DFT results

| crystal | case | functional | result |
|---|---|---|---|
| GaS | two-dimensional structure | PBEsol | calculated minimum direct energy gap 2.739 eV |
| Sb2Te3 | sheet, +4% uniaxial strain in its plane, at right angles to a shortest lattice vector | LDA | m<sub>e</sub>* 0.10 mₑ |